Calculated properties

Li2Ca6Sc4O11 (P-3m1); r2SCAN, from the optical spectrum; plasma energy of the free electrons 1.40 eV
Ruddlesden-Popper Sr2TiO4 (I4/mmm); Meep, on r2SCAN with the gap of HSE06; efficiency of a flat lens's zone at 532 nm 33 %
TiNb4W2Zn (#99); DFT (r2SCAN); density 10.55 g/cm³; energy above competing phases 51 meV/atom; cohesive energy 6.02 eV/atom; states at Fermi level 1.05 per eV per atom
Cu2ZnSiSe4 (I-42m); DFT (r2SCAN); energy of formation -0.49 eV per atom
TlAgAlF7 (#74); r2SCAN+rVV10; net moment 0.00 μB per atom
DyNiCuSi2 (#119); DFT (r2SCAN); resistivity at 300 K 10.9 μΩ cm
CuZnS2 (#122); DFT (r2SCAN); shear modulus 21 GPa; Young's modulus 57 GPa
Li2GeSe3 (#36); r2SCAN+rVV10; volume 23.5 Å³ per atom
Th6Ni5Bi8 (#82); DFT (r2SCAN); density 11.91 g/cm³; energy above competing phases -2 meV/atom; cohesive energy 4.80 eV/atom
Tl2InSbSe4 (#166); DFT (r2SCAN); bulk modulus 44 GPa
CaC6 (Cmmm); DFT (r2SCAN); net moment 0.00 μB per atom
CuGaSi2As4 (I-4); hybrid DFT (HSE06); least vertical distance from the electrons' band to the next, near its edge, in HSE06, up to 5 eV 0.80 eV; limited density-of-states mass of the electrons in HSE06 0.28 mₑ
AlBAs2 (#122); hybrid DFT (HSE06); net moment 0.00 μB per atom
Li2Ge2S5 (#44); r2SCAN+rVV10; volume 20.9 Å³ per atom
Cs2Ge2Te5 (#15); r2SCAN+rVV10; shear modulus 5 GPa; Young's modulus 13 GPa
SmScS3 (#62), carriers: electrons, per-atom: 0.1; DFT (r2SCAN); superconducting temperature with 0.1 electrons per atom in r2SCAN 0.0 K; superconducting temperature by anisotropic theory with 0.1 electrons per atom in r2SCAN 0.0 K; electron-phonon coupling λ with 0.1 electrons per atom in r2SCAN 0.24; logarithmic mean energy of the phonons that couple with 0.1 electrons per atom in r2SCAN 18.2 meV